Calculated properties

[RPBE] CsCl-type RuAl(110) / about 5 Å of melt-quenched TiN / CsCl-type RuAl(110) junction, small samples, N = 3, lowest-energy one taken, film stack named from the bottom layer upward, close-packed directions parallel (remark: the same calculation in r2SCAN missed its lab check; a learned potential made the glass; the film has reacted with the leads): W_sep,rigid at the weakest cut = 3.02 J/m², relaxed work of separation at the weakest rigid cut = 1.80 J/m², rigid work of separation (between the lower RuAl and the TiN) = 3.02 J/m², rigid work of separation (between the TiN and the upper RuAl) = 3.32 J/m²
[LC-ωPBE-D3(BJ)/SMD//B3LYP-D4] GeH2(SiH3)–SiH3 + H2O (aqueous Ge–Si cleavage assisted by NH3, SiGe cluster model), direct reaction in 1 M etchant without forming an adduct, 3 extra explicit solvent waters (remark: this method missed its lab check; the change with temperature is unreliable; ωB97M-V's barriers for Ge and SiGe are far above those from measured etch rates): log10 k (Eyring, per bond, k in s⁻¹, 80 °C, 1 M etchant) = -12.6
[optB88-vdW//rev-vdW-DF2] CoSi (P213), (310) surface, outer planes as cut: Co/Si/Co/Co at depths of 0.0/0.3/0.4/0.5 Å (remark: not checked against measurements): vacuum work function = 4.69 eV; vs observed: CoSi (P213): work function 4.87 eV (polycrystal)
[r2SCAN-D4//ωB97X-D3(BJ)] SnF3(AsH3) + F⁺ + 2e⁻ channel in the electron ionization of gas-phase SnF4(AsH3) (remark: not checked against measurements): thermodynamic energy threshold E_thr at 0 K = 22.10 eV